| compound | symmetry | theory | result |
|---|---|---|---|
| YAgSi$_2$ | Cmcm, orthorhombic | r2SCAN | average Bader volume per Y atom 16.0 Å³; average Bader volume per Ag atom 18.8 Å³; average Bader volume per Si atom 20.0 Å³ |
| C$_8$H$_6$Cl$_2$LiN$_2$O$_5$ | P$\bar{1}$, triclinic | r2SCAN+rVV10 | splitting of the top two valence bands 0.92 eV |
| La$_5$RuZn$_2$ | Pbam, orthorhombic | r2SCAN | absorption cross section per unit volume of a small sphere in water from 400 to 700 nm 18 μm²/μm³; absorption cross section per unit volume of a small sphere in water from 700 to 1350 nm 4.8 μm²/μm³ |
| C$_8$H$_{14}$Cl$_4$CuN$_4$S$_2$ | P$\bar{1}$, triclinic | r2SCAN+rVV10 | effective mass of holes at an angle of 4° to [011] 10 mₑ; effective mass of holes at an angle of 22° to [1$\bar{1}$0] 18 mₑ; effective mass of holes at an angle of 5° to [110] 38 mₑ |
| CaLa$_2$ScBi$_4$ | P2/m, monoclinic | r2SCAN+rVV10 | free-carrier plasma energy without interband screening 2.60 eV; minimum principal-axis bare plasma energy ħω_p,min 2.32 eV; lowest plasmon energy 13.50 eV; solar absorptance of an opaque sample 59 %; light transmittance τ$_v$ of a 10 nm layer 43 %; hyperbolic window width 0.00 eV |
| Y$_5$PtZn$_4$ | P4/mmm, tetragonal | r2SCAN | free-carrier plasma energy without interband screening 3.81 eV; minimum principal-axis bare plasma energy ħω_p,min 3.08 eV; lowest plasmon energy 12.49 eV; Q$_{LSP}$ (−ε′/ε″) at 633 nm 0.03; solar absorptance of an opaque sample 45 %; light transmittance τ$_v$ of a 10 nm layer 31 % |
| KSr$_4$Sb$_3$O$_{12}$ | Im$\bar{3}$m, cubic | HSE06 | computed E$_g$ 4.19 eV |
| MnCuZnGa | Pmmm, orthorhombic | r2SCAN | Mn 3d orbital occupancy per atom 5.8; occupied Mn 3d band centre relative to E$_F$ -2.79 eV; Cu 3d orbital occupancy per atom 9.7; occupied Cu 3d band centre relative to E$_F$ -3.38 eV; Zn 3d orbital occupancy per atom 9.9; occupied Zn 3d band centre relative to E$_F$ -7.75 eV |
| Sr$_3$Ca$_2$Si$_2$N$_6$ | C2/c, monoclinic | r2SCAN | modulus of rigidity (G) 49.8 GPa; Young's modulus E 128 GPa; ν 0.28; crystal density 3.96 g/cm³; bulk modulus B 95.1 GPa; elastic anisotropy index Aᵁ 0.47 |
| NiMnSc2O6 | P21/c | GW (G₀W₀@r2SCAN) | computed E$_g$ 2.83 eV |
| Ba$_2$PtZn$_2$ | C2/m, monoclinic | r2SCAN | density of states at the Fermi level 0.56 per eV per atom |
| Ag4Zn2Sn | I4/mmm | r2SCAN | mean ε2 over 800–2500 nm (interband only, no Drude term) 57 |
| Ca$_4$GaSn$_3$ | Pmm2, orthorhombic | r2SCAN | modulus of rigidity (G) 29.0 GPa; Young's modulus E 70.7 GPa; ν 0.22; crystal density 4.14 g/cm³; bulk modulus B 42.0 GPa; elastic anisotropy index Aᵁ 0.24 |
| Sr$_4$InSn$_3$ | Pmm2, orthorhombic | r2SCAN | N_4d(E$_F$) of Sr in states/(eV·Sr atom) 0.25; N_5s(E$_F$) of In in states/(eV·In atom) 0.013; N_5p(E$_F$) of In in states/(eV·In atom) 0.41; N_5s(E$_F$) of Sn in states/(eV·Sn atom) 0.012; N_5p(E$_F$) of Sn in states/(eV·Sn atom) 0.16 |
| Na3Sc2PuTe6 | C2/m | r2SCAN+rVV10 shifted to the HSE06 gap | computed E$_{onset}$ − E$_g$ 0.25 eV; optical absorption edge at 10 μm⁻¹ (direct transitions only) 2.37 eV; direct contribution to the absorption coefficient at 589 nm 2.3 per μm; theoretical maximum power conversion efficiency of a 0.5 μm thick solar cell from direct absorption 23.5 % |
| Pd$_6$GaSn$_2$ | P$\bar{6}$2m, hexagonal | r2SCAN | Sn 5s orbital occupancy per atom 1.3; occupied Sn 5s band centre relative to E$_F$ -8.02 eV; Sn 5p orbital occupancy per atom 2.6; occupied Sn 5p band centre relative to E$_F$ -3.74 eV |
| Hf$_2$Ni$_9$Ge | P4/mmm, tetragonal | r2SCAN | DOS(E$_F$) (with SOC) 0.15 per eV per atom |
| Mg$_4$In$_4$Sn$_5$ | I4/m, tetragonal | HSE06 | computed E$_g$ 0.00 eV |
| YNbO$_4$ | P2/c, monoclinic | r2SCAN shifted to the HSE06 gap | optical absorption edge at 1 μm⁻¹ (direct transitions only) 5.42 eV; computed E$_{onset}$ − E$_g$ 0.44 eV; optical absorption edge at 10 μm⁻¹ (direct transitions only) 5.75 eV; direct contribution to the absorption coefficient at 589 nm 0.00 per μm; theoretical maximum power conversion efficiency of a 0.5 μm thick solar cell from direct absorption 0.0 % |
| C24H14F12N4O8Rh2 | P-1 | r2SCAN+rVV10 | pressure coefficient of the band gap dE_g/dP 25.2 meV/GPa; computed ∂E$_g$/∂(ln V) -0.28 eV; computed direct-gap volume deformation potential a$_V$ -0.25 eV; bulk modulus B 10.9 GPa |
| CoPt$_9$In$_2$ | P4/mmm, tetragonal | r2SCAN | density of states at the Fermi level 0.75 per eV per atom |
| Mg$_{13}$Al$_{16}$ | I$\bar{4}$3m, cubic | r2SCAN | N_3p(E$_F$) of Al in states/(eV·Al atom) 0.36 |
| C$_{20}$H$_{26}$Cl$_6$N$_6$O$_4$Pu | P$\bar{1}$, triclinic | HSE06 | computed E$_g$ 2.71 eV |
| La$_2$MgSn | Fm$\bar{3}$m, cubic | r2SCAN | formation energy from the elements -0.51 eV atom⁻¹ |
| HgS | P63/m | r2SCAN+rVV10 | average Bader volume per Hg atom 27.1 Å³; average Bader volume per S atom 27.8 Å³ |
| V(C4O4)(OH)·3H2O | P-1 | r2SCAN+U+rVV10 | mean V spin moment together with the spin it induces in its surroundings 2 μ_B |
| MgVRh2 | Fm-3m | r2SCAN | Re ε$_r$ at 633 nm wavelength 3.7; absorptive part ε$_2$ of the complex permittivity for 633 nm light 23 |
| Sc$_3$RhSi$_3$ | Pnma, orthorhombic | r2SCAN | modulus of rigidity (G) 81.6 GPa; Young's modulus E 202 GPa; ν 0.23; crystal density 4.47 g/cm³; bulk modulus B 127 GPa; elastic anisotropy index Aᵁ 0.10 |
| Mg$_2$NiGa$_2$ | C2/m, monoclinic | r2SCAN | absorption cross section per unit volume of a small sphere in water from 400 to 700 nm 15 μm²/μm³; absorption cross section per unit volume of a small sphere in water from 700 to 1350 nm 4.1 μm²/μm³ |
| SrCaN | P2$_1$/m, monoclinic | r2SCAN+rVV10 | average Bader volume per Sr atom 35.1 Å³; average Bader volume per Ca atom 22.3 Å³; average Bader volume per N atom 22.4 Å³ |
| EuGeSbO$_6$ | P312, trigonal | r2SCAN | Eu 5d orbital occupancy per atom 1.0; normalized first moment of the occupied Eu 5d projected density of states about the VBM -2.78 eV; Eu 4f orbital occupancy per atom 6.2; normalized first moment of the occupied Eu 4f projected density of states about the VBM -0.92 eV; Ge 4s orbital occupancy per atom 0.6; normalized first moment of the occupied Ge 4s projected density of states about the VBM -7.23 eV |
| CaMn2(P2O7)2 | P1 | r2SCAN+U | shortest P–O bond length 1.49 Å; shortest Mn–O bond length 1.86 Å; shortest Ca–O bond length 2.38 Å |